First-principles data

DD-RSH-CAM gives a substitutional oxygen atom (OTe) in trigonal Te a r_min(O–Te), charge state q = 0 of 2.00 Å, an O displacement from the ideal lattice site, charge state 0 of 1.04 Å, a r_min(O–Te), charge state q = -2 of 1.89 Å and an O displacement from the ideal lattice site, charge state -2 of 1.21 Å.